Simulation summary

| formula | system | method | remark | result |
|---|---|---|---|---|
| amorphous Si3N4 with 4.3 NH2 and 4.3 NH per nm² | reaction [CH3O3S]* + HfCp(NMe2)3 → NMe2* + [CH3O3S]Hf(C5H5)(NMe2)2 (HfCp(NMe2)3 = (cyclopentadienyl)tris(dimethylamido)hafnium) at a full inhibitor layer of methanesulfonic acid (bound by MeSO3H + NH2* → CH3SO3* + NH3; 3.4 per nm²), less one molecule per cell,, 1.16 nm² cell, gas at 10 Pa | transition-state theory on ωB97M-V//r²SCAN+rVV10 | not checked against measurements; a higher saddle may lie on the way; an unconfirmed saddle; its edge-sharing tetrahedra may be unusually reactive; one patch of a glass that a learned potential made; the slab has a lower form; with estimated vibrations | log10 of the rate constant from the adsorbed state in s⁻¹ at 250 °C -18.8 |
| amorphous SiO2 surface with an OH density of 4.1 nm⁻² | reaction MoF6 → MoF5* + F* at a full inhibitor layer of ethanol (bound by EtOH + OH* → C2H5O* + H2O; 3.4 per nm²), 1.45 nm² surface unit cell, gas-phase pressure of 10 Pa | transition-state theory on rev-vdW-DF2//r²SCAN+rVV10 | not checked against measurements; one patch of a glass that a learned potential made; the slab has a lower form; with estimated vibrations | log10 of the rate constant from the adsorbed state in s⁻¹ at 400 °C 4.8 |
| bare W(110) | reaction [C2H3O2]* + Ta(NMe2)5 → NMe2* + [C2H3O2]Ta(NMe2)4* (Ta(NMe2)5 = pentakis(dimethylamido)tantalum) at a full inhibitor layer of acetic acid (bound by AcOH → C2H3O2* + ½ H2; 7.4 per nm²), less one molecule per cell,, 1.48 nm² cell, gas at 10 Pa | transition-state theory on rev-vdW-DF2//r²SCAN+rVV10 | not checked against measurements; from a constrained structure, not a true saddle; with estimated vibrations | log10 of the rate constant from the adsorbed state in s⁻¹ at 250 °C -69.5 |
| amorphous HfO2 with 6.7 OH per nm² | reaction O-H* + HfCl4 → O-HfCl3* + HCl at a full inhibitor layer of hexanethiol (bound by HexSH + OH* → C6H13S* + H2O; 4.2 per nm²), 1.19 nm² cell, gas at 10 Pa | transition-state theory on rev-vdW-DF2//r²SCAN+rVV10 | not checked against measurements; from a constrained structure, not a true saddle; one patch of a glass that a learned potential made; the true top may be higher; with estimated vibrations | log10 of the rate constant from the adsorbed state in s⁻¹ at 250 °C 3.0 |
| pristine Ru(0001) | reaction [C2H4S2]H* + Ru(EtCp)2 → [C2H4S2]Ru(EtCp)* + EtCpH (Ru(EtCp)2 = bis(ethylcyclopentadienyl)ruthenium) at a full inhibitor layer of 1,2-ethanedithiol (bound by ethanedithiol → C2H5S2* + ½ H2; 3.2 per nm²), 1.57 nm² surface unit cell, gas-phase pressure of 10 Pa | transition-state theory on rev-vdW-DF2//r²SCAN+rVV10 | not checked against measurements; with estimated vibrations | log10 of the rate constant from the adsorbed state in s⁻¹ at 250 °C -3.6 |
| amorphous Al2O3 surface with an OH density of 7.2 nm⁻² | reaction MoF6 → MoF5* + F* at a full inhibitor layer of ethanol (bound by EtOH + OH* → C2H5O* + H2O; 5.4 per nm²), 1.11 nm² surface unit cell, gas-phase pressure of 10 Pa | transition-state theory on optB88-vdW//r²SCAN+rVV10 | not checked against measurements; one patch of a glass that a learned potential made; the slab has a lower form; with estimated vibrations | log10 of the rate constant from the adsorbed state in s⁻¹ at 400 °C 6.3 |